Simulation summary

We ran r²SCAN+SOC on IrY<sub>4</sub>Te<sub>3</sub> (No. 65) and found that its density of states within about 0.4 eV of the Fermi level is 0.570 states/eV per atom. We ran DFT (r2SCAN) on Ca2MgZn4Ge3 (P-4m2) and found that its density of states within about 0.4 eV of the Fermi level is 0.196 states/eV per atom. When Vac<sub>In</sub><sup>×</sup> in InTi<sub>2</sub>N (No. 160) (supercell size: 28 atoms) is calculated with DFT (PBEsol), the density of states within about 0.4 eV of the Fermi level is 0.630 states/eV per atom. When Zr<sub>Ag</sub> (5-fold site) in Ag<sub>6</sub>SiSO<sub>8</sub> (No. 141) (1 in every 12 substituted) is calculated with MACE-MPA-0+D3(BJ) (machine-learned potential), the substitution energy is -4.19 eV. We ran PBEsol+DMFT on the (100) facet of ordered W<sub>0.8</sub>Mo<sub>0.2</sub> (No. 87) (10.6 Å thick) and found that its largest lasting moment of a d shell in the paramagnet is 0.122 μB, its largest instantaneous moment of a d shell is 1.772 μB and its mass enhancement of the quasiparticles is 1.031. We ran mBEEF on the (0001) facet of Ru<sub>3</sub>V (No. 194) (6.3 Å thick) and found that its work function is 4.65 eV. When the (10-10) facet of SnCa<sub>2</sub>Te<sub>3</sub> (No. 164) (11.6 Å thick) is calculated with PET-OMat-S (machine-learned potential), the surface energy is 0.58 J/m2. We ran DFT (PBEsol) on GaZn<sub>3</sub>Pt<sub>4</sub> (No. 139) and found that its bulk modulus is 204 GPa. We ran r²SCAN+SOC on Zn<sub>i</sub><sup>×</sup> in ZnSrBa<sub>2</sub> (No. 123) (supercell size: 32 atoms) and found that its density of states within about 0.4 eV of the Fermi level is 1.031 states/eV per atom. We ran hybrid DFT (HSE06) on Al<sub>As</sub><sup>×</sup> in Al<sub>2</sub>Ga<sub>2</sub>P<sub>3</sub>As (No. 35) (vs. pure elements, 32 atoms/cell) (remark: doubtful: it includes the strain energy of another functional's geometry) and found that its defect formation energy is 3.98 eV. We ran DFT-LDA on the (001) facet of CaRb<sub>2</sub>Br<sub>4</sub> (No. 12) (8.1 Å thick) (remark: doubtful: it includes the strain energy of another functional's geometry) and found that its surface energy is 0.18 J/m2. When a neutral P vacancy (site 1 of 6) in InGa4AlP6 (Pmm2) (24-atom cell) is calculated with hybrid DFT (HSE06), the computed widest gap near the Fermi level is 0.792 eV and the computed gap between filled and empty levels is 0.000 eV.